- AlGeO3 (P-31m): r²SCAN average electron effective mass 0.43 m₀
- RbCaBrI2 (P21/m): DFT-LDA average electron effective mass 0.33 m₀
- Tl3OAt (P63/mmc): GGA-PBEsol average electron effective mass 0.18 m₀
- CsRbAuP (Ama2): r²SCAN (remark: doubtful) average electron effective mass 0.47 m₀
- GaB4As2P2Sb (P1): HSE (remark: doubtful) average electron effective mass 0.29 m₀
- ordered Rb4Si0.5Ge0.5O4 (P1): GGA-PBEsol average electron effective mass 0.40 m₀
- ordered In0.25Al0.5Ga0.25As0.5Sb0.5 (Cm): GGA-PBEsol average electron effective mass 0.07 m₀
- TlHgInBrCl5 (P1): LAK average electron effective mass 0.94 m₀
- Cs2PdS2 (Cmc21): r²SCAN average electron effective mass 1.03 m₀
- NaLiMgTe2 (Cm): mBJ average electron effective mass 0.26 m₀
- CsRbMgI4 (I4mm): GGA-PBEsol average electron effective mass 0.43 m₀
- OsRuP4 (P2/m): GGA-PBEsol average electron effective mass 0.78 m₀
- NaAcPb2Se3S (Imm2): TASK average electron effective mass 0.31 m₀
- Cu2CdSiSSe3 (Cm): HLE16 average electron effective mass 0.23 m₀
- GaInSe3 (Cmc21): rev-vdW-DF2 average electron effective mass 0.10 m₀
- ordered AgTe0.25Se0.25S1.5 (P1): r²SCAN average electron effective mass 0.54 m₀